1. gas-phase ion-pair formation e⁻ + InBr3(NHMe2) → InBr3⁻ + HNMe2⁺ + e⁻: PBE0-D3(BJ)//ωB97X-D3(BJ) (remark: not checked against measurements) thermochemical threshold at 0 K 6.99 eV
2. OH- and NH-terminated β-Si₃N₄(0001) (6.0 OH/nm², 6.0 NH/nm²), reaction O-[C4H12NSi]* + HfCl4 → O-HfCl3* + [C4H12NSi]Cl at a full inhibitor layer of bis(dimethylamino)dimethylsilane (bound by SiMe2(NMe2)2 + H* → SiC4H12N* + C2H7N; 2.0 per nm²), less one molecule per cell,, 1.50 nm² cell: optB88-vdW//r2SCAN+rVV10 (remark: not checked against measurements; the slab has a lower form) ETS relative to the separated reactants 1.90 eV, surface reaction barrier starting from the adsorbed state 3.65 eV, energy of the adsorbed products relative to the separated reactants -0.42 eV, E(separated products) − E(separated reactants) 0.55 eV
3. removal of SH from gaseous V(SH)₂ to leave V(SH): ωB97M-V//ωB97X-D3(BJ) (remark: not checked against measurements) bond dissociation energy (BDE) at 0 K 3.42 eV
4. transition state of the gas-phase protolysis NiCp2 + HI → NiCpI + CpH, triplet path: ωB97X-D3(BJ) Ni-C distance (breaking bond) 2.12 Å, Ni–C Mayer BO (bond being broken) 1.27, H-I distance (breaking bond) 1.65 Å, H–I Mayer BO (bond being broken) 0.84, distance between the Ni and I atoms of the bond being made 3.23 Å, Mayer's bond order for the nascent nickel-iodine bond 0.18
5. OH-terminated amorphous HfO₂ (6.7 OH nm⁻²), reaction [C5H7O2]* + HfCl4 → Cl* + [C5H7O2]HfCl3* at a full inhibitor layer of acetylacetone (enol) (bound by Hacac + OH* → C5H7O2* + H2O; 3.3 per nm²), 1.19 nm² cell: optB88-vdW//r2SCAN+rVV10 (remark: not checked against measurements; one patch of a glass that a learned potential made; the top may be a constrained point on the way into the layer) ETS relative to the separated reactants -0.56 eV
6. HCOOH* + O* -> HCOO* + OH* on Mo (321): r2SCAN+rVV10//rev-vdW-DF2 (remark: not checked against measurements) reaction energy with each species adsorbed separately -0.64 eV
7. molecular O₂ trapped interstitially in an amorphous In/Ga/Zn oxide, In:Ga:Zn = 3:1:1, at a site beside a void where it rests at charge 0 as a triplet O2 molecule, with O bonded to no metal, and O bonded to no metal: hybrid DFT (HSE06) (remark: a learned potential made the glass; not checked against measurements, and a related check on crystals missed; one site in one model) effective correlation energy U_eff -0.36 eV
8. abstraction Ga(C₂H₅)₃(g) + OH(g) → Ga(C₂H₄)(C₂H₅)₂(g) + H₂O(g): ωB97M-V//ωB97X-D3(BJ) (remark: this method missed its lab check on activation energies) enthalpy of activation at 298 K (doublet pathway, from separated reactants) -117.4 kJ/mol
9. ferroelectric LiNbO₃ (No. 161), P interstitial (Pᵢ): DD-RSH-CAM (remark: a lower state may be missing; this method missed its lab check) trap level Et − Ev (3+/2+) 5.07 eV, trap depth Ec − Et (3+/2+) 1.22 eV
10. gaseous AsCl2Br, name: bromodichloroarsine: ωB97X-D3(BJ) charge on the As atom from Hirshfeld population analysis (HPA) 0.34 e, net charge on each Cl atom from Hirshfeld population analysis -0.12 e, charge on the Br atom from Hirshfeld population analysis (HPA) -0.10 e
11. the reaction Mo((CH3)3CN)2(N(CH3)2)2(g) + 2 SiH2I2(g) → MoSi2(s) + (CH3)3CNH2(g) + CH3C(CH2)CH3(g) + 2 CH3NCH2(g) + 1/2 H2(g) + 1/2 N2(g) + 4 HI(g): RPBE//rev-vdW-DF2 (remark: this method missed its lab check, putting depositions too far uphill) ΔE_elec of reaction 2.51 eV, reaction free energy at 200 °C with each gas at 1 bar -1.94 eV, reaction free energy at 300 °C with each gas at 1 bar -2.76 eV, reaction free energy at 400 °C with each gas at 1 bar -3.58 eV
12. HF adsorbed on an aluminum-terminated γ-TiAl(110) slab: detailed balance with unit sticking on rev-vdW-DF2 (remark: this method missed its lab check on binding energies; some starts fell apart, so it may be short-lived) log₁₀ of the desorption rate coefficient in s⁻¹ at 200 °C 11.1, log₁₀ of the desorption rate coefficient in s⁻¹ at 300 °C 11.4, log₁₀ of the desorption rate coefficient in s⁻¹ at 400 °C 11.7
13. the gas-phase reaction RuCp2 + SiH(NH2)3 → RuHCp + Si(NH2)3(cyclo[CHCHCHCHCH]), second reactant: a molecular model of a hydride on nitride; surface modeled: silicon nitride: transition-state theory with Eckart tunneling on PW6B95-D3(BJ)//ωB97X-D3(BJ) (remark: not checked against measurements; in ωB97M-V at 300 °C it's limited by the products' separation, so only an upper bound; another of the model's groups binds in the highest saddle, which may lie too low) log10 of the high-pressure-limit rate constant (cm³ molecule⁻¹ s⁻¹) at 100 °C -55.5, log10 of the high-pressure-limit rate constant (cm³ molecule⁻¹ s⁻¹) at 200 °C -45.1, log10 of the high-pressure-limit rate constant (cm³ molecule⁻¹ s⁻¹) at 300 °C -38.4, log10 of the high-pressure-limit rate constant (cm³ molecule⁻¹ s⁻¹) at 400 °C -33.7
14. gas-phase reaction Co(tfac)2 → Co(tfac) + tfac, tfac: trifluoroacetylacetonato: ωB97M-V//PBE0-D3(BJ) (remark: not checked against measurements) DH_298 (bond dissociation enthalpy) 443.8 kJ/mol, Gibbs free energy of reaction at 298 K and 1 bar 382 kJ/mol, Gibbs free energy of reaction at 500 K and 1 bar 338 kJ/mol, Gibbs free energy of reaction at 700 K and 1 bar 294 kJ/mol
15. diamond cubic Si, Al–Co complex (Al_Si–Coᵢ), charge 0, spin 1, about C3v symmetry, nucleus: Al with 4 Si at 2.38 to 2.47 Å and 1 Co at 2.42 Å, part of the defect, 2.42 Å from the atom with the most spin: PBEsol on HSE06 geometries e²qQ/h of ²⁷Al -12.2 MHz, atomic spin population (Voronoi partitioning) 0.102 electrons
16. AlN(101̄0) with 1 ML NH₂ atop surface Al and 1 ML H atop surface N (one per site), band of the antisymmetric deformation of CH3 bonded to Si (6 modes per cell) at the reacting site after the step N-H* + SiMe3(NMe2) → N-SiMe3* + HNMe2, 0.9 nm² cell: r2SCAN+rVV10 (remark: the product may have lower forms) harmonic wavenumber of the lowest mode in the band 1428 1/cm, highest harmonic frequency in the band 1457 1/cm, harmonic vibrational wavenumber for light polarised along the surface normal 1455 1/cm, harmonic vibrational frequency (E ∥ surface) 1441 1/cm
17. gas-phase dissociative electron attachment e⁻ + ZnMe(nPr) → ZnMe⁻ + nPr: CCSD(T)//ωB97X-D3(BJ) (remark: not checked against measurements) thermochemical threshold at 0 K 2.21 eV
18. wurtzite GaN co-doped with Zn (4.17% of cation sites) and Ta (2.08% of cation sites), stress-free, one quasi-random Ga45Zn2TaN48 cell: DFT (PBEsol) (remark: not checked against measurements) lattice constant a 3.192 Å, cell parameter c 5.194 Å
19. Cu₂O(100) slab with 5.6 bridge-bonded OH per nm² (native Cu oxide model), reaction CoCp2 → C10H9Co* + H* (by C-H scission; CoCp2 = bis(cyclopentadienyl)cobalt), 1.43 nm² cell: HSE06-D3(BJ)//r2SCAN+rVV10 (remark: not checked against measurements) ΔE_rxn (separated reactants → adsorbed products, surface annealed) -0.85 eV
20. SiI2 adsorbed on Si-terminated NbSi2(10-12): optB88-vdW//rev-vdW-DF2 (remark: the same calculation in rev-vdW-DF2 missed its lab check on binding energies; the surface itself rearranges; some starts fell apart, so it may be short-lived) harmonic Gibbs free energy of adsorption at 10 Pa and 200 °C -0.93 eV, harmonic Gibbs free energy of adsorption at 10 Pa and 300 °C -0.66 eV, harmonic Gibbs free energy of adsorption at 10 Pa and 400 °C -0.40 eV
21. Ti(CH3NCH2)(N(CH3)2) adsorbed on Si-terminated TiSi(210) (axes b < c < a): r2SCAN+rVV10//rev-vdW-DF2 (remark: the same calculation in rev-vdW-DF2 missed its lab check) E_form using solid Ti and CH₄, NH₃ and H₂ gases as references 2.03 eV
22. aqueous cleavage of the Si-Si bond of Si(OH)-Si under the dimer of a nine-atom cage cut from Si(100) and capped with H (a cluster model of silicon) by HF, 3 further explicit waters, etchant at 1 mol/L, associative path: ωB97M-V/C-PCM//B3LYP-D4 (remark: this method missed its lab check) G_rel of the reactant complex (RC) at 25 °C, with the infinitely separated reactants set to zero 20.1 kJ/mol, Gibbs free energy of the first intermediate (adduct) relative to the separated reactants at 25 °C 66.1 kJ/mol, Gibbs free energy of TS2 (Si–Si bond cleavage) relative to the separated reactants at 25 °C 85.7 kJ/mol, free energy of intermediate 2, with the bond cleaved and a new group on the centre, relative to the isolated reactants at 25 °C 78.0 kJ/mol, free energy at 25 °C of the third activated complex (2 hydrogen transfers) with the separated reactants taken as zero 79.4 kJ/mol, product-complex free energy at 25 °C, referenced to the free reactants -82.2 kJ/mol
23. amorphous In-Ga-Zn oxide (In:Ga:Zn = 1:1:4), O atom (bonded to 2 In and 2 Zn; 3.07 Å from the defect) at an O vacancy holding two H (charge +2; as one H on metal and a hydroxyl; the missing O was bonded to 2 Ga and 1 Zn; nearest metals Ga at 1.8 Å, Zn at 1.9 Å, Ga at 2.0 Å, Ga at 3.2 Å and Ga at 3.4 Å): LAK on r2SCAN geometries (remark: such values missed their lab check; a learned potential made the glass) ¹⁷O NMR quadrupolar coupling parameter C_Q 2.66 MHz
24. a 6-atom Ta cluster on bare α-Al2O3(0001), lowest flat-lying form: r2SCAN+rVV10 (remark: the flat form isn't level) smallest Ta-Ta separation within the cluster 2.65 Å, shortest interatomic distance to O in the surface 2.16 Å, cluster net charge from Bader analysis 0.98 e, cluster net spin magnetic moment from Hirshfeld analysis 3.0 μ_B, cluster–substrate binding energy excluding the relaxation of the detached cluster (positive = bound) 13.88 eV